{"compound": "a-InGaZnO (In:Ga:Zn = 3:1:2)", "system": "metal with a share of the trapped electrons at an O vacancy holding one H (charge -1; with two electrons trapped on metals)", "method": "DFT (r2SCAN)", "remark": "such values missed their lab check, which had only other elements; a learned potential made the glass; most sites may ionize in a larger cell; some sites aren't minima in HSE06; some sites include a lasting rearrangement of the glass; most sites are probably less stable than at charge +1", "absolute value of C_Q(¹¹⁵In), averaged over 28 In-occupied sites [MHz]": 260, "unsigned quadrupolar coupling C_Q of the ¹¹⁵In nucleus, lowest value among 28 sites where the species is In [MHz]": 78, "magnitude of the ¹¹⁵In NQCC C_Q, highest of 28 In-occupied sites [MHz]": 416, "1σ scatter of absolute ¹¹⁵In C_Q values over 28 sites occupied by In [MHz]": 88, "mean absolute ¹¹⁵In NQCC (C_Q) for the 10 sites with 3 O in the first coordination shell [MHz]": 290, "mean absolute ¹¹⁵In NQCC (C_Q) for the 6 sites with 4 O in the first coordination shell [MHz]": 248}
{"compound": "amorphous In-Ga-O with In:Ga = 1:2", "system": "metal with a share of the trapped electrons at an O vacancy holding one H (charge -1; with two electrons trapped on metals)", "method": "HSE06 on r2SCAN geometries", "remark": "such values missed their lab check, which had only other elements; a learned potential made the glass; some sites may ionize in a larger cell; some sites aren't minima in HSE06; some sites include a lasting rearrangement of the glass; most sites are probably less stable than at charge +1", "mean absolute ¹¹⁵In NQCC (C_Q) for the 6 sites with 5 O in the first coordination shell [MHz]": 265}